Ta₅NbO₉Se₃ in P31m, No. 157 by MACE-MPA-0 (machine-learned potential) (remark: doubtful: it includes the strain energy of another functional's geometry) → energy of mixing from Ta2O3Se and Nb2O3Se in the P3m1 structure -1.686 meV/atom